Calculations on a (100) thin film of PdAu$_{4}$Ag$_{3}$ (about 10 Å thick ({110} on the underlying tetragonal axes), with Li for the outermost Ag) with PBEsol yield a work function of 4.37 eV.
Calculations on ScNi$_{2}$Ge$_{3}$(101) (I4/mmm) (7.7 Å film) with r2SCAN yield a work function of 4.74 eV.
Calculations on Ti$_{2}$TaNi$_{2}$Al$_{5}$(100) (P4/mbm) (17.2 Å film) with BEEF-vdW yield a work function of 4.26 eV.
Calculations on Ti$_{3}$Co$_{2}$Ga$_{3}$(10$\bar{1}$0) (P$\bar{6}$2m) (17.1 Å film) with HSE06 yield a work function of 4.07 eV.
With PBEsol, we obtain for the (101) surface of Nb4GaSb2 (I4/mcm) (6.7 Å film) a work function of 4.18 eV.
With PBEsol, we obtain for TaSn$_{2}$(0001) (P6$_{2}$22) (12.3 Å film) a work function of 4.27 eV.
Calculations on Ti$_{2}$MoAu(110) (Fm$\bar{3}$m) (11.1 Å film) with HISS yield a work function of 4.65 eV.
Calculations on Ti$_{2}$TaGe(110) (P4/mmm) (7.0 Å film) with HSE12+SOC yield a work function of 4.61 eV.
With HSE06, we obtain for NbRuGe(11$\bar{2}$0) (P$\bar{6}$m2) (6.4 Å film) a work function of 4.46 eV.
Calculations on a (001) thin film of NiCu (about 8 Å thick ({10-11} on the underlying hexagonal axes)) with PBEsol yield a work function of 4.47 eV.
Calculations on LaPdAuIn(11$\bar{2}$0) (R3m) (4.7 Å film) with HSE06 yield a work function of 2.99 eV.
Calculations on the (001) surface of Nb2W (I4/mmm) (14.6 Å film) with HSE06 yield a work function of 3.90 eV.
Calculations on S substituting for Te (next to 1 Ge and 2 Sb) in a sheet of GeSbTe3 (16.7% S) with MS0 (remark: doubtful) yield a work function of 5.27 eV.
With PBEsol+D3(BJ), we obtain for LuPb$_{2}$(101) (I4/mmm) (10.9 Å film) a work function of 3.79 eV.
Calculations on Nb$_{4}$AgSnC$_{2}$(11$\bar{2}$0) (P$\bar{6}$m2) (7.9 Å film) with r²SCAN+D3(BJ) yield a work function of 3.75 eV.
With PBEsol, we obtain for MgSc$_{2}$O(11$\bar{2}$0) (R3m) (9.6 Å film) a work function of 3.16 eV.